DFT results

According to GGA-PBEsol, the band of the skeletal bend at N bonded to two C and Hf (mixed with the Hf-N stretch of N bonded to two C and Hf; rock of CH3 bonded to N; the higher in wavenumber of 2 such; one mode per cell) at the reacting site after the step SiMe2(NMe2)2 → SiMe2(NMe2)* + NMe2* on bare monoclinic HfO2(-111) (1.3 nm² cell) (remark: not checked against measurements; the product may have lower forms; rough, from few k-points) has an IR intensity per cell summed over both in-plane directions of 0.9 km/mol.
According to GGA-PBEsol, the band of the symmetric Si-C stretch of CH3 bonded to Si (mixed with the symmetric Si-O stretch of O bonded to two Si; one mode per cell) at the reacting site before the step O-SiMe3* + ZrCl4 → O-ZrCl3* + SiMe3Cl (earlier: SiMe3(NMe2) binds at O-H and loses NMe2 as HNMe2) on alpha-cristobalite SiO$_{2}$ (101) surface carrying 4.9 × 10¹⁴ single silanols/cm² (A$_{cell}$ = 1.6 nm²) (remark: not checked against measurements; less sure, as it couples to atoms that were held; rough, from few k-points) has an IR intensity per cell summed over both in-plane directions of 1.7 km/mol.
According to r2SCAN+rVV10, the band of the rock of CH3 bonded to Ge (2 modes per cell) at the reacting site before the step CH3* + H* → CH4(g) (at two bonded surface atoms (Ge-CH3 and Ge-H)) on Si(110) covered with hydrogen except at the reacting site (A$_{cell}$ = 1.3 nm²) (remark: not checked against measurements) has a per-cell infrared absorption intensity for light polarized normal to the surface of 0.1 km/mol.
According to GGA-PBEsol, the band of the umbrella of CH3 bonded to C (mixed with the wag of CH2 bonded to C and N; 2 modes per cell) at the reacting site before the step N-Hf(NH2)(NEtMe)2* + NH3 → N-Hf(NH2)2(NEtMe)* + HNEtMe (earlier: Hf(NEtMe)4 binds at N-H and loses NEtMe as HNEtMe, then NH3 replaces the grafted group's NEtMe with NH2, releasing HNEtMe) on β-Si$_{3}$N$_{4}$(0001) (NH$_{2}$: 6.0 nm⁻², NH: 6.0 nm⁻²) (A$_{cell}$ = 1.5 nm²) (remark: not checked against measurements; rough, from few k-points) has an IR intensity per cell summed over both in-plane directions of 22 km/mol.
At the r2SCAN+rVV10 level, the band of the bend of CH bonded to two C and Ru (the 2nd highest in wavenumber of 6 such; one mode per cell) at the reacting site after the step RuCp2 → C10H9Ru* + H* (RuCp2 dissociates at a C-H bond of a ring) on uncovered (0001) face of ruthenium (A$_{cell}$ = 1.0 nm²) (remark: not checked against measurements; the product may have lower forms) shows a per-cell infrared absorption intensity for light polarized normal to the surface of 0.0 km/mol.
At the r2SCAN+rVV10 level, the band of the bend of CH bonded to two C and Ru (mixed with the C-C stretch of CH bonded to two C and Ru; the 3rd highest in wavenumber of 5 such; 2 modes per cell) at the reacting site after the step O-H* + RuCp2 → O-Ru(C5H5)* + CpH on hydroxylated α-Al$_{2}$O$_{3}$(0001) slab bearing 15.3 bridging OH per square nanometer of surface (A$_{cell}$ = 1.4 nm²) (remark: not checked against measurements; the product may have lower forms) shows a per-cell infrared absorption intensity for light polarized normal to the surface of 0.2 km/mol.
At the rev-vdW-DF2 level, the band of the bend of OH bonded to Ga and In (the higher in wavenumber of 2 such; one mode per cell) at the reacting site after the step O-MoO2Cl* + H2O → O-MoO2(OH)* + HCl (earlier: MoO2Cl2 binds at O-H and loses Cl as HCl) on amorphous InGaZnO4 with 6.9 OH per nm² (1.2 nm² cell) (remark: not checked against measurements; one small patch, and a learned potential made the glass; the product may have lower forms) shows a per-cell infrared absorption intensity for light polarized normal to the surface of 0.8 km/mol.